Simulation summary

DD-PBE0 on HSE06 geometries run on monoclinic HfO2 [P21/c], Lu on Hf's site next to Sn on Hf's site, charge 0, spin 1/2, about C1 symmetry, nucleus: Hf with 7 O at 2.00 to 2.32 Å, 2.15 Å from the atom with the most spin finished: integrated spin magnetization in the atom's Voronoi volume = -0.015 electrons